DFT results

When the reaction Ga* + 3 F* + 2 Hacnac(g) → Ga vacancy + GaF(acnac)2(g) + 2 HF(g) (acnac = 4-iminopent-2-en-2-olate) at a top Ga atom (originally bonded to 5 F) on GaF3(01-12) at its fivefold site (2.01 nm² cell) is calculated with ωB97M-V//r2SCAN+rVV10 (remark: r2SCAN+rVV10 missed its lab check on which materials etch), the energy of the overall reaction per atom removed is 3.33 eV.
We ran ωB97X-D3(BJ) on the transition state for the gas-phase ligand-exchange reaction GeH2(CH2CH3)2 + Zn(C2H5)2 → GeH(CH2CH3)3 + ZnH(C2H5) (on the singlet potential energy surface) and found that its d(Zn–H) of the forming bond is 1.63 Å and its Mayer bond order (MBO) of the Zn–H bond being formed is 0.64.
When a C atom (bonded to H and 2 C; C-C 1.39 Å) of intact adsorbed aniline on AlN(0001), with three F for every four top Al atoms (coverage 1.00 per nm²) is calculated with HSE06 ΔSCF on r2SCAN+rVV10 geometries (remark: not checked against measurements; the slab has an unscreened polarization field; a bond of the surface opens), the core-level C 1s binding-energy shift (relative to C bonded to H and 2 C in gaseous aniline, 1.39 and 1.39 Å from its heavy neighbours) is 1.16 eV.
When interstitial silver diffusion in Ta in P42/mnm is calculated with PBEsol on r2SCAN geometries (remark: not checked against measurements; a lower path may be missing; activation energies built on it missed their lab check), the migration barrier Em (∥ [001]) is 0.94 eV and the migration energy for three-dimensional diffusion is 1.16 eV.